First-principles data

With DD-RSH-CAM with spin-orbit coupling, we obtain for monoclinic AlGaO₃ a calculated excess of the least direct gap over the band gap by DD-RSH-CAM of 0.06 eV.
Calculations on monoclinic ScCs₃Br₆ in C2/c, monoclinic with r²SCAN+rVV10 yield a density of 4.07 g/cm³, an energy above competing phases of 0 meV/atom and a cohesive energy of 3.60 eV/atom.
With r2SCAN, we obtain for tetragonal Sn₂Hf₄NaSi in I4/mcm, tetragonal (nonmagnetic calculation) a density of 10.08 g/cm³, a cohesive energy of 5.15 eV/atom and a states at Fermi level of 0.642 per eV per atom.
Calculations on orthorhombic GaCsH₂ in Pnma, orthorhombic with r2SCAN yield an energy of formation of -0.3 eV per atom.
Calculations on Sr2IrB in P-3m1 with r2SCAN yield a density of 6.71 g/cm³, an energy above competing phases of 104 meV/atom, a cohesive energy of 4.58 eV/atom and a states at Fermi level of 0.45 per eV per atom.
Calculations on Y2O2Te in I4/mmm with r²SCAN+rVV10 yield a net moment of 0.0 μB per atom.
Calculations on Ce center in the {Lu₆Y₆}[Al₄Mg₂Sc₂](Al₅Ga₅Si₂)O₄₈ lattice with PBEsol yield a lattice constant of the host of 12.073 Å.
With r²SCAN+rVV10, against HSE06's band edges, we obtain for a P-for-S substitution in orthorhombic AcYS₃ in Pnma, orthorhombic a defect's donor level, below the conduction-band bottom of 2.01 eV, a defect's acceptor level, above the valence-band top of 1.47 eV and a defect's deepest level, from the nearer band edge of 1.47 eV.
With PBEsol, we obtain for Si: silicon with 1 C and 2 Si added, in charge state +2, structure b366ac an energy from the start of -2.43 eV.
Calculations on GaSe with Cd impurities at 10^16.55 cm⁻³, grown at 740 °C under conditions corresponding to 1 on a scale from anion-poor (0) to anion-rich (1) with r²SCAN yield a log10 of the holes per cm³ of 16.40, a log10 of the compensating charge per cm³ of 12.57 and a supersaturation of -0.256 eV.
With r2SCAN, we obtain for the (100) cubic La₈Sb₇ surface in Fm-3m, cubic a surface energy of 0.5 J/m².
Calculations on rhombohedral rubidium lead trifluoride in R3c, rhombohedral with r2SCAN yield a net moment of 0.0 μB per atom.